[optB88-vdW//rev-vdW-DF2] fragmentation of the cyclic adsorbate C(CH2CH3)(SiCl3)CHCHCHCH into ethyl-Cp and SiCl3 adspecies on the silicon-terminated (111) facet of NiSi2 (remark: not checked against measurements): reaction energy E_rxn, non-interacting separate adsorbates = -0.90 eV
[optB88-vdW//rev-vdW-DF2] step in which adsorbed AlH(CH3)2 and adsorbed RuCl4 react to give adsorbed AlH(CH3)2Cl and adsorbed RuCl3 on Al-terminated RuAl(100) (remark: this method puts whole depositions too far uphill; a bond is so stretched that an adsorbate may be little more than its pieces): reaction energy E_rxn, non-interacting separate adsorbates = -0.26 eV
[optB88-vdW//rev-vdW-DF2] dissociation of adsorbed Rh(cyclo[CCHCHCHCH]) into Rh* and cyclo[CCHCHCHCH]* on Rh(111) (remark: this method puts whole depositions too far uphill): reaction energy E_rxn, non-interacting separate adsorbates = 0.81 eV
[HSE06-D3(BJ)//r²SCAN+rVV10] OH-terminated amorphous SiO2 (4.1 OH/nm²), reaction O-H* + O-Hf(MeCp)2(OMe)* → (O)2Hf(MeCp)2* + MeOH (later ligand exchange; following O-H* + Hf(MeCp)2Me(OMe) → O-Hf(MeCp)2(OMe)* + CH4; the grafted Hf is bonded to one O of the surface), 1.45 nm² cell (remark: not checked against measurements; one patch of a glass that a learned potential made): reaction energy with products at infinite separation = 1.00 eV, ΔE_r at the best site identified, products at infinite separation = 0.58 eV, ΔE_rxn (adsorbed products, before desorption) = 0.69 eV, energy required to desorb the gaseous product = 0.31 eV
[optB88-vdW//rev-vdW-DF2] dissociation of adsorbed CF2O into adsorbed CF2 and O on Mo(110) (remark: not checked against measurements): reaction energy E_rxn, non-interacting separate adsorbates = -1.04 eV
[rev-vdW-DF2 on r²SCAN+rVV10 geometries] Ta3N5 in the amorphous state, reaction Ta-N + HF → Ta-F + H-N of one molecule with one Ta-N bond, lowest found in a search over such bonds (remark: the same calculation in r2SCAN+rVV10 missed its lab check on reaction energies; a learned potential made the glass; the search is unsure in glasses with a metal; the attacked bond doesn't fully break): overall reaction energy from the free gas molecule and guest-free glass to the product (negative if downhill) = -1.64 eV
[optB88-vdW//rev-vdW-DF2] elementary step CH3CH* → CH3* + CH* on RhAl(110) with mixed Al/Rh termination (remark: not checked against measurements): reaction energy E_rxn, non-interacting separate adsorbates = 0.42 eV
[rev-vdW-DF2//r²SCAN+rVV10] bare CoSi2(111) with the surface stacking sequence Si/Co/Si, reaction H2 → H* + H*, 1.10 nm² cell (remark: not checked against measurements): ΔE, separated reactants → adsorbed products = -0.55 eV
[r²SCAN+rVV10//rev-vdW-DF2] the reaction cyclo[CH(O)CH2CH2CHCHCH]* + O* → cyclo[CCHCH(O)CH2CH2CH]* + OH* on Ru(0001) (remark: not checked against measurements): reaction energy E_rxn, non-interacting separate adsorbates = 0.84 eV
[r²SCAN+rVV10] amorphous Si3N4 with 4.3 NH2 and 4.3 NH per nm², carrying the product of N-H* + Ru(C6H6)(chd) → N-Ru(C6H6)(chd·H)*, reaction Ru(C6H6)(chd·H)* + H2 → Ru(chd·H)(H2)* + C6H6 (with the co-reactant's H-H bond parted), 1.16 nm² cell (remark: not checked against measurements; its edge-sharing tetrahedra may be unusually reactive; one patch of a glass that a learned potential made; the precursor's own reaction is doubtful; the slab has a lower form): ΔE, separated reactants → adsorbed products = -0.52 eV, ΔE, separated reactants → separated products = 0.47 eV, energy of desorption of the volatile product = 0.99 eV
[optB88-vdW//rev-vdW-DF2] CHCHCHCHC(ads) → CHCHCHC(ads) + CH(ads) on Ir(111) (remark: not checked against measurements): reaction energy E_rxn, non-interacting separate adsorbates = 0.01 eV
[PBE0-D3(BJ) on r²SCAN+rVV10 geometries] Al2SiO5 in the amorphous state, reaction Al-O + H2O → Al-OH + H-O of one molecule with one Al-O bond, at one 1.87 Å bond picked as typical, with the attacked Al bonded to 5 O, and the leaving O to 4 Al at angles of 84°, 123° and 138° to the bond (remark: the same calculation in r2SCAN+rVV10 missed its lab check on reaction energies; a learned potential made the glass; other bonds change too; the search is unsure in glasses with a metal): overall reaction energy from the free gas molecule and guest-free glass to the product (negative if downhill) = 0.65 eV